First-principles data

Task: estimate the DFT-r2SCAN result for TlTaF6 [R-3m].
Answer: volume per atom 16.9 A^3/atom

Q: What does rVV10 give for YScIn₂N₄ [P4/mmm]?
A: The volume per atom is 13.4 A^3/atom.

Q: What does AM05 give for LaAuGa₂ [R3̄m]?
A: The volume per atom is 21.4 A^3/atom.

Q: What does AM05 give for CsNa₂CuO₂ [I4/mmm]?
A: The volume per atom is 17.8 A^3/atom.

Q: What does DFT-r2SCAN give for cubic perovskite SrFeO3 [Pm-3m] (-3% biaxial strain in the (110) plane)?
A: The volume per atom is 10.7 A^3/atom.

Q: What does MACE-MPA-0 (machine-learned potential) give for CdGaAsO [R3m]?
A: The volume per atom is 20.1 A^3/atom.

Task: estimate the DFT-HSE06 result for CaMgGa₃ [I4̄m2].
Answer: volume per atom 21.0 A^3/atom

Task: estimate the DFT (LDA) result for AlB₃N₄ [P4̄3m] (uniaxial strain ∥ [111]: -3%).
Answer: volume per atom 6.7 A^3/atom

Task: estimate the PET-OMAD-S+D3(BJ) (machine-learned potential) result for GeGaAsSe [P3m1].
Answer: volume per atom 22.4 A^3/atom

Task: estimate the DFT-r2SCAN result for AuSnAs [R3m].
Answer: volume per atom 29.4 A^3/atom

Task: estimate the r2SCAN-L result for NiAuAgIn [I4̄m2].
Answer: volume per atom 16.7 A^3/atom

Task: estimate the r2SCAN+rVV10 result for V₃CrSe₈ [P3̄m1].
Answer: volume per atom 20.5 A^3/atom